Computed values

hexagonal Mn3 Si1 W2 (P6_3/mmc), FM by GGA-PBEsol => net spin moment 0.6 μB/atom
hexagonal Fe1 Si1 (P6/mmm) by GGA-PBE => net spin moment 0.6 μB/atom [experimental value: Fe1 Si1 (phase not stated): saturation moment per atom 0.1 μB (5 K, disordered alloy, per Fe atom, magnetisation measurements)]
orthorhombic Nb1 O4 Ru1 (Cmmm) by GGA-PBEsol => net spin moment 0.2 μB/atom
Sr2TiRuO6 (P4/mbm) by GGA-PBEsol => net spin moment 0.1 μB/atom
orthorhombic C1 Hf3 N3 V1 (Amm2), applied [010]–[001] shear of +3% by PBE+rVV10L => net spin moment 0.1 μB/atom
CrNiSe2 (P-3m1) by r²SCAN => net spin moment 1.0 μB/atom
CoFe2VO6 (P-1) by r²SCAN => net spin moment 0.0 μB/atom
tetragonal Co4 Fe7 Ni3 (P4/mmm) by WC => net spin moment 2.0 μB/atom